Calculated properties

Ba3HfF10 [Cmcm], interstitial F; r2SCAN with HSE06 band edges; unpaired-electron count n$_{unp}$ at a net charge of +1: 0.00; unpaired-electron count n$_{unp}$ at a net charge of 0: 1; unpaired-electron count n$_{unp}$ at a net charge of -1: 0.00
Ba5Si2N6 [P212121], Tb on Ba's site, site 4a at 0.17 0.74 0.23, in equilibrium with the phases into which the crystal would decompose; r2SCAN with HSE06 band edges (remark: further charges may be stable); ΔH$_f$ (E$_F$ = E$_{VBM}$ + E$_g$/2): 0.58 eV
Cu2InGaO4 [P-3m1], (10-11) surface, ending in half a plane of In over O; r2SCAN; mean of the two principal surface stresses (tension positive): 1.4 N/m
ordered Ga$_{0.8}$Al$_{0.2}$Sb [R3m], neutral vacancy on the Ga sublattice (VGa), lattice site 3a (0 0 0.6), μ_Ga at the Ga-rich limit; r2SCAN+rVV10; energy of formation: 2.23 eV